Calculations on tetragonal Pd₂Ta (space group #139) with r2SCAN yield a ρ_calc of 13.81 g/cm^3, a nearest-neighbor distance averaged over all atoms of 2.738 Å, a unit-cell edge length a of 3.355 Å, a c lattice constant of 8.413 Å and an average distance from the Ta site to its 14 nearest neighbors of 2.929 Å. With HSE06, we obtain for trigonal InHgMoF₆ (space group #149) (remark: doubtful: two programs disagree under PBEsol) a ρ_calc of 4.091 g/cm^3, a c lattice constant of 5.056 Å and an average distance from the Hg site to its 6 nearest neighbors of 3.143 Å. With r2SCAN, we obtain for A15 PtCr₃ a ρ_calc of 11.70 g/cm^3, a nearest-neighbor distance averaged over all atoms of 2.387 Å, a unit-cell edge length a of 4.637 Å and an average distance from the Pt site to its 12 nearest neighbors of 2.592 Å. Measurements on PtCr3 (Pm-3n) find a = 4.706 Å (A15). With r2SCAN, we obtain for tetragonal LiCaAs (space group #139) a ρ_calc of 3.087 g/cm^3, a nearest-neighbor distance averaged over all atoms of 2.879 Å, a unit-cell edge length a of 4.141 Å, a c lattice constant of 15.30 Å and an average distance from the As site to its 9 nearest neighbors of 2.936 Å. Calculations on orthorhombic SrSiSn₃ (space group #42) with PBEsol yield a ρ_calc of 5.689 g/cm^3, a nearest-neighbor distance averaged over all atoms of 2.842 Å, a unit-cell edge length a of 7.212 Å, a cell length b of 7.744 Å, a c lattice constant of 9.865 Å and an average distance from the Si site to its 5 nearest neighbors of 2.753 Å. Calculations on rhombohedral GaIn₆P₇ (space group #160) with r2SCAN yield a ρ_calc of 4.632 g/cm^3, a nearest-neighbor distance averaged over all atoms of 2.512 Å, a unit-cell edge length a of 4.132 Å, a c lattice constant of 70.96 Å and an average distance from the P site to its 4 nearest neighbors of 2.532 Å. Calculations on Y4Ti4Pb3Ge (space group I4mm) with PBEsol yield a ρ_calc of 7.445 g/cm^3, a nearest-neighbor distance averaged over all atoms of 2.894 Å, a unit-cell edge length a of 5.938 Å, a c lattice constant of 15.71 Å and an average distance from the Pb site to its 9 nearest neighbors of 3.013 Å. Calculations on monoclinic yttrium orthoniobate (space group #13) with r2SCAN yield a ρ_calc of 5.566 g/cm^3, a nearest-neighbor distance averaged over all atoms of 1.969 Å, a unit-cell edge length a of 5.107 Å, a cell length b of 5.432 Å, a c lattice constant of 5.314 Å and a β (conventional cell) of 95.65 °. In the lab, YNbO4 (β-fergusonite, C2/c) shows a density of 5.57 g/cm³ (calculated from cell).